Calculated properties

Ge substituting for C in Si5C in P-3m1 (1 in 6) was studied in DFT-PBEsol, where its DOS within ~0.4 eV of EF equals 0.114 states/eV per atom.

Within GFN1-xTB (tight binding), a neutral Ta vacancy in TaSi3C4 in Amm2 (32-atom cell) is found to have a DOS within ~0.4 eV of EF of 0.272 states/eV per atom.

Within vdW-DF2, a neutral Vac_N center in ordered Hf0.5Zr0.5N in Pmmn, orthorhombic (32-atom cell) is found to have a DOS within ~0.4 eV of EF of 0.314 states/eV per atom.

Within DFT-r2SCAN, a B_P center in PdP3 (palladium triphosphide) in Im-3, cubic (1 in 24) is found to have a DOS within ~0.4 eV of EF of 0.368 states/eV per atom.

Within DFT-PBEsol, a neutral V vacancy in TaV2W3 in P4/mmm (24-atom cell) is found to have a DOS within ~0.4 eV of EF of 0.849 states/eV per atom.

A P_S center in Rh2NiS4 in I4_1/amd, tetragonal (1 in 16) was studied in DFT-PBEsol, where its DOS within ~0.4 eV of EF equals 0.510 states/eV per atom.

ordered Zr3Mo1.5W0.5 in Amm2, orthorhombic was studied in DFT-r2SCAN, where its DOS within ~0.4 eV of EF equals 1.328 states/eV per atom and its E_mix (ref. Zr3W2 and Zr3Mo2, both I4/mmm) equals 0.076 meV per atom.

Within DFT-HSE06, Mg2Ir5CuB2 in P4/mbm (remark: doubtful) is found to have a DOS within ~0.4 eV of EF of 0.270 states/eV per atom.

Ag3Sc3Mg2 in C2/m, monoclinic was studied in DFT-HSE06, where its DOS within ~0.4 eV of EF equals 0.546 states/eV per atom.

Within HISS, CuAgIrY3Mg3 in P3, trigonal is found to have a DOS within ~0.4 eV of EF of 0.618 states/eV per atom.

An O_P center (site 2 of 6) in ordered W0.25Mo0.75P1.5As0.5 in Cm, monoclinic (1 in 18) was studied in AM05+U, where its DOS within ~0.4 eV of EF equals 0.201 states/eV per atom.

Within DFT-HSE06, a neutral Ta vacancy in Ta4WRu3 in I4/mmm (32-atom cell) is found to have a DOS within ~0.4 eV of EF of 0.353 states/eV per atom.

A neutral Vac_Zr center (6-fold site) in Zr3C2Sn in P6_3/mmc, hexagonal (36-atom cell) was studied in r2SCAN+SOC, where its DOS within ~0.4 eV of EF equals 0.289 states/eV per atom.

Within DFT-PBEsol, a neutral Zn vacancy (site 1 of 2) in Pd12Zn3Bi in P4/mmm (32-atom cell) is found to have a DOS within ~0.4 eV of EF of 0.788 states/eV per atom.

Al10CuCoW4 in P4/mmm, tetragonal was studied in PBEsol+SOC, where its DOS within ~0.4 eV of EF equals 0.365 states/eV per atom, its maximum spin magnetic moment on a single atom equals 1.225 μ_B and its largest orbital moment magnitude on any atom equals 0.060 μ_B.

CuUSb in P6_3/mmc, hexagonal was studied in DFT-r2SCAN, where its DOS within ~0.4 eV of EF equals 0.863 states/eV per atom, its spin polarization P close to the Fermi level equals 41.55 % and its maximum spin magnetic moment on a single atom equals 2.561 μ_B.

Within DFT-HSE06, a neutral Zn_Mo center in ZnPd6Mo in P4/mmm, tetragonal (32-atom cell) is found to have a DOS within ~0.4 eV of EF of 0.427 states/eV per atom.

In2La5As in I4/mcm, tetragonal was studied in DFT-r2SCAN, where its DOS within ~0.4 eV of EF equals 0.890 states/eV per atom.

Within DFT-r2SCAN, a neutral Zr interstitial in Zr7In in Fm-3m (32-atom cell) is found to have a DOS within ~0.4 eV of EF of 1.185 states/eV per atom.

Within DFT-HSE06, a Ca_Au center in body-centered cubic gold (1 in 32) is found to have a DOS within ~0.4 eV of EF of 0.233 states/eV per atom.

ordered Hf1.5Zr0.5Al in P-3m1, trigonal was studied in DFT-HSE06, where its DOS within ~0.4 eV of EF equals 0.676 states/eV per atom, its GH equals 65.64 GPa, its VRH-averaged elastic modulus E equals 165.3 GPa, its ω_max(Γ) of the simulation cell equals 305.1 1/cm, its E_mix (ref. Zr2Al and Hf2Al, both P63/mmc) equals 4.928 meV per atom and its ν_VRH equals 0.259.

Ti5Ru6Al in Immm was studied in r2SCAN+SOC, where its DOS within ~0.4 eV of EF equals 0.310 states/eV per atom.

Within r2SCAN-L, Ti3Se5 in P-1, triclinic is found to have a DOS within ~0.4 eV of EF of 0.651 states/eV per atom.

Ru9Ir5 in P3m1 was studied in DFT-HSE06, where its DOS within ~0.4 eV of EF equals 0.677 states/eV per atom.

TaRuPtPd in Pmmm was studied in DFT-HSE06, where its DOS within ~0.4 eV of EF equals 0.447 states/eV per atom.

Within DFT-r2SCAN, a neutral Vac_Ni center (5-fold site) in Ni3CuSr2Sb4 in P-4m2, tetragonal (30-atom cell) is found to have a DOS within ~0.4 eV of EF of 0.470 states/eV per atom.

Within MS1, a Zn_Ti center in cubic Laves phase Co2Ti (1 in 8) is found to have a DOS within ~0.4 eV of EF of 1.286 states/eV per atom.

A neutral Vac_Sc center (site 2 of 4) in ZrSc3O in Cm, monoclinic (30-atom cell) was studied in DFT-PBEsol, where its DOS within ~0.4 eV of EF equals 1.058 states/eV per atom.

A neutral Ba vacancy in Ba4GeP in P4/mmm (24-atom cell) was studied in WC (remark: doubtful: the average over energy may be far from the value at the Fermi level itself, and can even change the other way), where its DOS within ~0.4 eV of EF equals 0.714 states/eV per atom.

Within HISS, a neutral Sn_i center in Sn2CuAu in P1, triclinic (24-atom cell) is found to have a DOS within ~0.4 eV of EF of 0.300 states/eV per atom.

Zr3Ti3C2N4 in Pmm2 was studied in DFT-PBEsol, where its DOS within ~0.4 eV of EF equals 0.331 states/eV per atom.

A neutral Sn_Ag center (site 4 of 7) in ordered Ag7Sn0.5Ge0.5 in Amm2, orthorhombic (32-atom cell) was studied in DFT-HSE06, where its DOS within ~0.4 eV of EF equals 0.251 states/eV per atom.